BBr7F4GaRb7 [No. 160] / r²SCAN+rVV10 / stabilisation energy of the self-trapped hole relative to the delocalised hole: 1.43 eV / ε_STH − ε_VBM: 3.02 eV
Be2S3Zn [No. 9] / DFT (r2SCAN) (remark: no self-trapped carrier was found) / stabilisation energy of the self-trapped hole relative to the delocalised hole: 0.00 eV
H4HgRb2 [No. 11] / DFT (r2SCAN) / stabilisation energy of the self-trapped hole relative to the delocalised hole: 1.49 eV / ε_STH − ε_VBM: 3.54 eV
ClF35HP7 [No. 38] / r²SCAN+rVV10 / stabilisation energy of the self-trapped hole relative to the delocalised hole: 1.34 eV / ε_STH − ε_VBM: 3.46 eV
AgGaSe4Zn2 [No. 121] / DFT (r2SCAN) (remark: no self-trapped carrier was found) / stabilisation energy of the self-trapped hole relative to the delocalised hole: 0.00 eV
dibarium titanate [No. 14] / DFT (r2SCAN) / stabilisation energy of the self-trapped hole relative to the delocalised hole: 0.71 eV / ε_STH − ε_VBM: 2.03 eV
F4O3Rb2W [No. 36] / r²SCAN+rVV10 / stabilisation energy of the self-trapped hole relative to the delocalised hole: 1.47 eV / ε_STH − ε_VBM: 3.04 eV
vaterite-type erbium borate [No. 15] / DFT (r2SCAN) / stabilisation energy of the self-trapped hole relative to the delocalised hole: 0.72 eV / ε_STH − ε_VBM: 2.23 eV
pyrope garnet Al2Mg3O12Si3 / DFT (r2SCAN) / stabilisation energy of the self-trapped hole relative to the delocalised hole: 1.09 eV / ε_STH − ε_VBM: 3.18 eV
orthorhombic dibarium silicate [No. 62] / DFT (r2SCAN) / stabilisation energy of the self-trapped hole relative to the delocalised hole: 0.72 eV / ε_STH − ε_VBM: 1.94 eV / depth of the self-trapped hole level on O: 1.94 eV
Al2BiLaO6 [No. 36] / DFT (r2SCAN) / stabilisation energy of the self-trapped hole relative to the delocalised hole: 0.40 eV / ε_STH − ε_VBM: 1.13 eV
MgCN2 [R-3m] / DFT (r2SCAN) / stabilisation energy of the self-trapped hole relative to the delocalised hole: 0.18 eV / ε_STH − ε_VBM: 1.34 eV
GeO7V2 [No. 113] / r²SCAN+rVV10 / stabilisation energy of the self-trapped hole relative to the delocalised hole: 0.61 eV / ε_STH − ε_VBM: 1.79 eV
Ba8O(O2)7 [C2/m] / DFT (r2SCAN) / stabilisation energy of the self-trapped hole relative to the delocalised hole: 0.96 eV / ε_STH − ε_VBM: 2.25 eV / depth of the self-trapped hole level on O: 2.25 eV
Dy10TiSi9O34 [Cm] / DFT (r2SCAN) / stabilisation energy of the self-trapped hole relative to the delocalised hole: 1.47 eV / ε_STH − ε_VBM: 3.15 eV
F6SnSr [No. 148] / DFT (r2SCAN) / stabilisation energy of the self-trapped hole relative to the delocalised hole: 1.92 eV / ε_STH − ε_VBM: 4.60 eV